Simulation summary

- Mo(NH$_{2}$)(CO) adsorbed on the Mo/N-terminated (001) surface of β-Mo$_{2}$N: rev-vdW-DF2 C-O bond length within the adsorbate 1.25 Å, Mo-N bond length within the adsorbate 2.18 Å, N-H bond length within the adsorbate 1.02 Å
- surface-bound Al(CH$_{3}$CH(CH$_{3}$)O)(CH$_{3}$) on the (110) facet of gamma-phase TiAl terminated by aluminum atoms: rev-vdW-DF2 C-O bond length within the adsorbate 1.46 Å
- CoCp(CO) adsorbed on Si-terminated CoSi2(111): rev-vdW-DF2 C-O bond length within the adsorbate 1.19 Å